{"compound": "reaction CHCHCHCHCH* + O* → CHCHCHCHC* + OH* on the Ru(0001) surface", "method": "rev-vdW-DF2", "d(C–H) at the transition state for the bond being cleaved [Å]": 1.47, "H-O separation at the saddle point for the nascent bond [Å]": 1.29, "magnitude of the imaginary vibrational wavenumber at the saddle point, slab kept rigid [cm^-1]": 1570, "q_Bader(ads) at the TS [e]": -1.50, "ΔZPE‡ (forward) [eV]": -0.12}
{"compound": "elementary step cyclo[C(CHCH)CCHCHCH]* → cyclo[C(CCH)CCHCHCH]* + H* on the Ir(211) surface", "method": "rev-vdW-DF2", "d(C–H) at the transition state for the bond being cleaved [Å]": 1.48, "magnitude of the imaginary vibrational wavenumber at the saddle point, slab kept rigid [cm^-1]": 795, "q_Bader(ads) at the TS [e]": -0.64, "ΔZPE‡ (forward) [eV]": -0.14}
{"compound": "CCHCHCHCCHO* → CCCHCHCCHO* + H* on Mo(111)", "method": "rev-vdW-DF2", "d(C–H) at the transition state for the bond being cleaved [Å]": 1.53, "magnitude of the imaginary vibrational wavenumber at the saddle point, slab kept rigid [cm^-1]": 902, "q_Bader(ads) at the TS [e]": -2.60, "ΔZPE‡ (forward) [eV]": -0.13}
{"compound": "the reaction CH2NH* → CHNH* + H* on Rh(111)", "method": "rev-vdW-DF2", "d(C–H) at the transition state for the bond being cleaved [Å]": 1.45, "magnitude of the imaginary vibrational wavenumber at the saddle point, slab kept rigid [cm^-1]": 693, "q_Bader(ads) at the TS [e]": -0.26, "ΔZPE‡ (forward) [eV]": -0.13}
{"compound": "the reaction CH3NCH2* → CH2NCH2* + H* on Mo/Si-terminated tetragonal MoSi2(110)", "method": "rev-vdW-DF2", "d(C–H) at the transition state for the bond being cleaved [Å]": 1.70, "magnitude of the imaginary vibrational wavenumber at the saddle point, slab kept rigid [cm^-1]": 791, "q_Bader(ads) at the TS [e]": -1.43, "ΔZPE‡ (forward) [eV]": -0.16}
{"compound": "reaction iPr-amd* → CH3CH(CH2)NC(CH3)NCH(CH3)CH3* + H* on Al/Co-terminated CoAl(110)", "system": "iPr-amd: N,N'-diisopropylacetamidinate", "method": "rev-vdW-DF2", "remark": "the program warned about an electronic state", "d(C–H) at the transition state for the bond being cleaved [Å]": 1.45, "magnitude of the imaginary vibrational wavenumber at the saddle point, slab kept rigid [cm^-1]": 916, "q_Bader(ads) at the TS [e]": -1.47, "ΔZPE‡ (forward) [eV]": -0.15}
{"compound": "elementary step Ti(CH₃)Cl₃* + * → Ti(CH₂)Cl₃* + H* on C54-TiSi₂(111) with Si termination", "method": "rev-vdW-DF2", "d(C–H) at the transition state for the bond being cleaved [Å]": 1.56, "magnitude of the imaginary vibrational wavenumber at the saddle point, slab kept rigid [cm^-1]": 1034, "q_Bader(ads) at the TS [e]": -1.11, "ΔZPE‡ (forward) [eV]": -0.15}
{"compound": "the reaction CH3C(C)NCHC* → CH2C(C)NCHC* + H* on Ni(111)", "method": "rev-vdW-DF2", "d(C–H) at the transition state for the bond being cleaved [Å]": 1.56, "magnitude of the imaginary vibrational wavenumber at the saddle point, slab kept rigid [cm^-1]": 986, "q_Bader(ads) at the TS [e]": -0.95, "ΔZPE‡ (forward) [eV]": -0.17}